Simulation summary

transition-state theory on r²SCAN+rVV10 (no better than guessing on published processes) run on bare Mo(110) as against amorphous HfO2 with 6.7 × 10¹⁴ OH/cm², initial uptake of tricarbonyl(cycloheptatriene)molybdenum with no inhibitor, P_prec = 10 Pa (remark: this method missed its lab check on sticking probabilities; first steps on ideal surfaces, not a film's selectivity; one patch of a glass that a learned potential made; the limits are for a further step that takes 1 s or no time; this approach missed its lab check on selectivity; uptake on HfO2 may be too low; uptake on Mo(110) may be too high) finished: lower bound on the base-10 logarithm of the uptake rate on Mo(110) relative to HfO2 at 150 °C = 11.1, upper end of the range of log10(rate on Mo(110) / rate on HfO2) for uptake at 150 °C = 12.2